DFT results

crystal, symmetry, case, lab value, functional, remark, surface energy γ [J/m^2]
ordered Zr0.5Ti0.5, "P-3m1, trigonal", "(10-10) facet, 10.5 Å thick", -, optB86b-vdW, doubtful: it includes the strain energy of another functional's geometry, 1.9
KF, "Fm-3m, cubic", "(001) facet, 16.3 Å thick", -, GGA-PBE, -, 0.2
InGa2As3, Cmc21, "(110) surface, 4.0 Å film", -, PBE+D3(BJ), doubtful: it includes the strain energy of another functional's geometry, 0.6
alpha-CaF2, -, "(111) facet, 6.4 Å thick", "surface energy 0.45 J/m² ((111) face, 298 K)", GGA-PBE, -, 0.4
wurtzite MgTe, "P63mc, hexagonal", "(10-10) facet, 4.0 Å thick", -, r2SCAN+D3(BJ), doubtful: it includes the strain energy of another functional's geometry, 0.4
LiGaSSe, "Pmn21, orthorhombic", "(100) facet, 3.9 Å thick", -, PET-OMat-S (machine-learned potential), -, 0.2
K2PtCl6-type Rb2WCl6, -, "(111) facet, 22.7 Å thick", -, PET-OMAD-S (machine-learned potential), -, 0.1
WC-type NbN, -, "(11-20) facet, 5.9 Å thick", -, GGA-PBEsol, -, 3.2
Pt2GeSi, Pmma, "(100) surface, 9.8 Å film", -, r2SCAN+rVV10, doubtful: it includes the strain energy of another functional's geometry, 0.9
FeSi-type CoSi, -, "(001) facet, 13.2 Å thick", -, PET-OMat-S (machine-learned potential), -, 1.9
Cd2ZnS2Se, "Imm2, orthorhombic", "(100) facet, 4.1 Å thick", -, WC, doubtful: it includes the strain energy of another functional's geometry, 0.4
Al, Fm-3m, "(311) surface, 10.9 Å film", Al (Fm-3m): mean surface energy 0.98 J/m², r2SCAN+D3(BJ), doubtful: it includes the strain energy of another functional's geometry, 1.4
ZrTiGe2Si2, "F222, orthorhombic", "(110) facet, 6.5 Å thick", -, GGA-PBEsol, -, 1.9
Cs2TiBrICl4, "I4mm, tetragonal", "(100) facet, 3.7 Å thick", -, r²SCAN, doubtful: it includes the strain energy of another functional's geometry, 0.1
hcp Pd, P63/mmc, "(10-10) surface, 9.6 Å film", "Pd (fcc, Fm-3m): mean surface energy 2.1 J/m²", EAM (force field), -, 1.6
tetragonal ZrO2, -, "(100) facet, 10.8 Å thick", "ZrO2 (tetragonal, P42/nmc): mean surface energy 0.9 J/m² (nanostructure, surface enthalpy, nanocrystalline samples, area from XRD crystallite size, oxide melt solution calorimetry)", GGA-PBEsol, -, 1.2
Li3Al2GaO6, "P31m, trigonal", "(10-10) facet, 13.9 Å thick", -, r²SCAN, doubtful: it includes the strain energy of another functional's geometry, 1.2
hcp Os, -, "(10-10) facet, 7.1 Å thick", -, PET-OMat-S (machine-learned potential), -, 3.2
α-LiAlO2, -, "(10-10) facet, 8.2 Å thick", -, GGA-PBE, -, 3.3
monoclinic CoAs2, -, "(010) facet, 8.7 Å thick", -, GGA-PBEsol, -, 1.5
body-centered cubic Au, -, "(110) facet, 11.5 Å thick", Au (Fm-3m): mean surface energy 1.4 J/m² (solid-vapor), GGA-PBEsol, -, 1.1
thortveitite-type Cd2As2O7, C2/m, "(110) surface, 16.4 Å film", -, MACE-MPA-0+D3(BJ) (machine-learned potential), -, 0.6
LiZrSiP, "P4/nmm, tetragonal", "(100) facet, 3.5 Å thick", -, PET-OMat-S (machine-learned potential), -, 1.4
delta-Pd2Al3, -, "(0001) facet, 5.2 Å thick", -, LDA, doubtful: it includes the strain energy of another functional's geometry, 1.6